Computed values

crystal, symmetry, system, theory, result
In4S2Se3Te, "Pm, no. 6", at 1.5 GPa, r2SCAN+D3(BJ), longest Se bond length in the first coordination shell 2.698 Å; change in cell volume -4.587 %
Sb4SeTe5, "Imm2, no. 44", -, r²SCAN, longest Se bond length in the first coordination shell 3.230 Å
Mg2HgZnSe3S, "Cm, no. 8", at 1.5 GPa, HSE06, longest Se bond length in the first coordination shell 2.663 Å; change in cell volume -2.556 %
Hf5ZrSe8, "P1, no. 1", +0.5% uniaxial strain along [001], r²SCAN, longest Se bond length in the first coordination shell 2.919 Å; average transverse strain -0.177 %
SeO2Cl2, Fdd2, at 8 GPa, r2SCAN+D3(BJ), longest Se bond length in the first coordination shell 1.603 Å; change in cell volume -25.13 %
RbAu2PSe4, "I222, no. 23", +0.75% biaxial strain in the (001) plane, HSE06, longest Se bond length in the first coordination shell 2.440 Å; (001) out-of-plane strain -0.554 %
MgAg2TeSe4, "Imma, no. 74", +0.5% biaxial strain in the (010) plane, r²SCAN, longest Se bond length in the first coordination shell 2.910 Å; (010) out-of-plane strain -0.534 %
Mg4Zn3CdSe8, "C2, no. 5", +4.5% uniaxial strain along [001], HSE06, longest Se bond length in the first coordination shell 2.653 Å; average transverse strain -1.528 %